Calculated properties

- Mo₄Nb₅ [P3̄m1]: AM05 mean atomic volume 16.3 Å³ per atom
- MoNbC₂ [P6̄2m]: LDA (remark: doubtful: the average over energy may be far from the value at the Fermi level itself, and can even change the other way) D(E) averaged from about 0.4 eV below to about 0.4 eV above EF 0.578 states/eV per atom
- InCd₂NaS₄ [Pmm2]: HSE06 median photon energy hν for optical transitions 6.571 eV
- AuSr₂AsO₆ [C2/m]: PBEsol mean atomic volume 13.2 Å³ per atom
- Cu₄Pd [P4₂/m], +2.4% biaxial strain in the (001) plane, other dimensions held: r²SCAN ⟨dNN⟩ 2.568 angstrom, shortest bond length from Pd to its first coordination sphere 2.583 angstrom, maximum distance from Pd to its first-shell neighbors 2.764 angstrom
- MnBa₂B₂O₆ [C2/m], spins ferromagnetic: LDA+U magnetic moment per atom 0.45 μB/atom
- La2AgN2O [C2/m]: r²SCAN (remark: doubtful) effective mass of electrons 0.89 m₀
- In₆NiCo [P4/mmm]: LDA D(E) averaged from about 0.2 eV below to about 0.2 eV above EF 0.584 states/eV per atom, near-EF spin polarization -0.96 %, largest atomic spin magnetic moment 0.442 Bohr magnetons
- C₁₈H₁₄N₂S₄ [P2₁/c], +1% biaxial strain in the (100) plane: HSE06+D3(BJ) (remark: doubtful) effective mass of electrons 3.09 m₀
- ordered Ba₀.₅Ca₀.₅TiO₃ [Amm2], +1.5% biaxial strain in the (010) plane: r²SCAN mean atomic volume 12.5 Å³ per atom
- Ru₆WSi₅ [Cmmm]: r2SCAN+SOC D(E) averaged from about 0.4 eV below to about 0.4 eV above EF 0.636 states/eV per atom
- ordered Hf₀.₂₅Ti₀.₇₅Se₂ [C2/m], +1.5% biaxial strain in the (001) plane: PBEsol strain energy Es 2.710 meV/atom, average of the two in-plane principal stresses (tension taken as positive) 1.450 GPa
- ZnGaSc₂ [Fm3̄m]: PBEsol (remark: without LO-TO splitting) highest-frequency Γ mode without LO–TO splitting 236 1/cm
- CrAg3Te4 [Ima2]: r²SCAN D(E) averaged from about 0.4 eV below to about 0.4 eV above EF 0.581 states/eV per atom, near-EF spin polarization 31.01 %, largest atomic spin magnetic moment 3.348 Bohr magnetons, total energy with respect to the P4̄3m-ordered phase 9.136 meV/atom
- hexagonal tungsten mononitride [P6̄m2]: LDA (remark: doubtful: it includes the strain energy of another functional's geometry) energy per atom referenced to the Pnma structure 108.3 meV/atom
- BiVO₃ [Pm3̄m]: LDA (remark: not the ground state) magnetic moment per atom 0.00 μB/atom
- NCl [F4̄3m]: RPA@r2SCAN (remark: doubtful: it includes the strain energy of another functional's geometry) energy per atom referenced to the P1̄ structure 2967 meV/atom
- silicon monotelluride (SiTe) [Cmc2₁], started as P21: rev-vdW-DF2 G_Hill 18.77 GPa, Young's modulus (Voigt–Reuss–Hill average) 46.06 GPa, energy per atom referenced to the Cmc21 structure -0.120 meV/atom, Hill-averaged Poisson ratio 0.227
- PbHg4SeTe4 [Imm2]: r2SCAN+rVV10 calculated bandgap energy 0.72 eV
- GaCu₂Sc₂ [P4/mbm], -1.2% uniaxial strain along [110]: PET-OMat-S (machine-learned potential) mean atomic volume 17.0 Å³ per atom
- Mg₃Al₃Si₂TaO₁₄ [P321]: HSE06 formation energy -2.95 eV per atom
- Sc₄SiO₈ [C2/m]: HSE06 calculated minimum direct energy gap 5.396 eV
- ordered Sc₀.₅In₀.₂₅Ga₀.₂₅N [Ima2]: PET-OMat-S (machine-learned potential) total energy with respect to the Amm2-ordered phase -12.74 meV/atom
- RhK₃O₄ [I4/mmm]: r²SCAN ρ_calc 3.396 g/cm3, ⟨dNN⟩ 2.197 angstrom, a-axis length 6.304 angstrom, c 6.993 angstrom, average distance from the K site to the atoms in its nearest-neighbour shell 2.807 angstrom
- NiPt₃Te₈ [R3̄m], on the lattice of Pt3NiSe8: OFR2 D(E) averaged from about 0.4 eV below to about 0.4 eV above EF 0.475 states/eV per atom
- Rh₄VHf₃ [I4/mmm]: r²SCAN (remark: doubtful) K0 188 GPa
- 2H-molybdenum ditelluride [P6₃/mmc], +2.25% shear strain between [1-100] and [0001]: r2SCAN+rVV10 strain energy Es 0.732 meV/atom, τ 0.394 GPa
- HfNbB₂ [Amm2]: SCAN (remark: doubtful: it includes the strain energy of another functional's geometry) formation energy -0.77 eV per atom
- Bi₂CN₂O₂ [P3̄m1], on the lattice of Y2CN2O2: PBEsol calculated minimum direct energy gap 2.429 eV
- BZO (BaZrO₃) [I4/mcm], +6.75% shear strain between [110] and [001]: DD-PBE0 calculated minimum direct energy gap 4.738 eV; vs experiment: unstrained BaZrO3 (cubic perovskite, Pm-3m): smallest direct gap 5.3 eV (Γ-Γ)
- NiPd₃Ir [Cm]: LDA D(E) averaged from about 0.2 eV below to about 0.2 eV above EF 1.739 states/eV per atom, largest atomic spin magnetic moment 0.003 Bohr magnetons
- Rh₂YP₂ [P4/nmm]: WC D(E) averaged from about 0.2 eV below to about 0.2 eV above EF 0.501 states/eV per atom